YSc4Ga2N7 (space group Cm); GGA-PBEsol; electron effective mass 0.42 m_0
zinc-blende CdTe (space group F-43m); PBEsol+D3(BJ); electron effective mass 0.06 m_0 [experimental value: electron mass = 0.1 m_e (zincblende, 300 K)]
cubic SnSi<sub>7</sub>C<sub>8</sub> (space group F-43m, #216); GGA-PBE; electron effective mass 0.34 m_0
rhombohedral PbSiCS (space group R3m, #160), ultrathin sheet, thickness 1 layer; PBEsol+D3; electron effective mass 0.24 m_0
CdCl2 (space group R-3m), sheet, 5 layers; r²SCAN+D4; electron effective mass 0.38 m_0
Al5InAs5P (space group Cm); GGA-PBEsol (remark: doubtful); electron effective mass 0.31 m_0
tetragonal Sc<sub>2</sub>GaAlN<sub>4</sub> (space group P4/mmm, #123); GGA-PBE; electron effective mass 0.30 m_0
monoclinic Cd<sub>4</sub>P<sub>6</sub>ICl (space group C2, #5); GLLB-SC; electron effective mass 0.34 m_0
trigonal Cd<sub>3</sub>Zn<sub>3</sub>S<sub>4</sub>Se<sub>2</sub> (space group P3m1, #156); GGA-PBE; electron effective mass 0.12 m_0
rhombohedral GeBiSbTe₄ (space group R3m, no. 160); optB86b-vdW; electron effective mass 0.10 m_0
HfZrBr8 (space group P2); DFT-LDA (remark: doubtful); electron effective mass 4.33 m_0
hexagonal RbAlGeO<sub>4</sub> (space group P6<sub>3</sub>, #173); GGA-PBE; electron effective mass 0.44 m_0
tetragonal Sr<sub>2</sub>HfTiO<sub>6</sub> (space group I4/m, #87); r²SCAN (remark: doubtful); electron effective mass 0.82 m_0
rhombohedral LuAlO<sub>3</sub> (space group R3c, #161); GGA-PBEsol; electron effective mass 0.43 m_0
rhombohedral SnGeSeTe (space group R3m, #160); r²SCAN (remark: doubtful: the gap is so narrow that the bands may be inverted); electron effective mass 0.30 m_0
monoclinic TiSn<sub>2</sub>S<sub>6</sub> (space group C2/m, #12), ultrathin sheet, thickness 1 layer; PBE+D3(BJ); electron effective mass 0.77 m_0